Simulation summary

Pt$_{2}$CuAu [C2/m] by r²SCAN → average Bader charge of Pt -0.18 e, average Bader charge of Cu 0.43 e, average Bader charge of Au -0.08 e